| Formula | Case | Theory | Remark | Result |
|---|---|---|---|---|
| CH3C(O)OOH + SiF3(SiH3) reaction yielding CH3COOH + SiF3(OSiH3) in water | 1 molar in pure water, molecules treated as undissociated, explicit solvent omitted | LC-ωPBE-D3(BJ)/SMD//B3LYP-D4 | checked against only a few measurements | Gibbs energy of reaction at 25 °C -527.6 kJ/mol |
| α-cristobalite SiO2(101) with single silanols (one OH per surface Si) at 4.9 per nm² | reaction O-MoCl3(OH)* + H2O → O-MoCl2(OH)2* + HCl (co-reactant's ligand exchange; following O-H* + MoCl5 → O-MoCl4* + HCl and then O-MoCl4* + H2O → O-MoCl3(OH)* + HCl; the grafted Mo is bonded to one O of the surface), periodic surface cell, 1.63 nm² | transition-state theory on rev-vdW-DF2//r²SCAN+rVV10 | r2SCAN+rVV10 missed its lab check on barriers; the products lie above the transition state | log10 of the rate of crossing the barrier in s⁻¹ (from the gas at 1 Torr, per free site, 200 °C) 3.3; log10 of the rate of crossing the barrier in s⁻¹ (from the gas at 1 Torr, per free site, 300 °C) 3.0; log10 of the rate of crossing the barrier in s⁻¹ (from the gas at 1 Torr, per free site, 400 °C) 2.7; log10 of the rate constant of crossing the barrier in s⁻¹ (from the adsorbed state, 100 °C) 2.5; log10 of the rate constant of crossing the barrier in s⁻¹ (from the adsorbed state, 200 °C) 4.5; log10 of the rate constant of crossing the barrier in s⁻¹ (from the adsorbed state, 300 °C) 5.7 |
| an O vacancy in a stack of monoclinic HfO2(001) between Ti3AlC(001) electrodes | 7.4 Å from the electrode's outer plane at interface 1, in the monoclinic HfO2, at a site bonded to 3 Hf, 7.5×10¹³ per cm² | HSE | one site in one model; includes a false magnetism of the electrode | charge state at the electrode's Fermi level 0.00 e; number of Bader electrons that the electrode gains from the defect 0.00; shortest distance across the vacancy, Hf-Hf 3.28 Å |
| baddeleyite (zirconium oxide) | oxygen-site tellurium, 3-coordinate O site, mean O–Zr bond length 2.09 Å, spin-only moments 0 μB (charge +8) and 1 μB (charge +7) | DD-r²SCAN | it has rearranged away from the named sites; one charge is never the lowest (negative U); an unsure charge correction; one vibration describes it poorly; other motions may carry the capture; such barriers missed their lab check, and real ones can be far lower | Marcus capture barrier (electron capture at charge +8) 0.25 eV |